Computed values

With Boltzmann equation in r²SCAN+rVV10, we obtain for stannite Cu₂HgSiTe₄ a Wigner coherence term as a fraction of the total lattice thermal conductivity at room temperature (r2SCAN, Boltzmann transport) of 3.21 %, a highest-to-lowest directional ratio of lattice thermal conductivity κl at room temperature obtained by solving the BTE with r2SCAN force constants of 1.27, a r2SCAN BTE phonon thermal conductivity κph in the direction of poorest heat conduction at room temperature of 2.21 W/(m·K), a mean phonon Γ/ω at room temperature (r2SCAN BTE) of 2.16 % and an isotropically averaged lattice contribution to the thermal conductivity at room temperature (vdW-corrected r2SCAN) of 2.61 W/(m·K).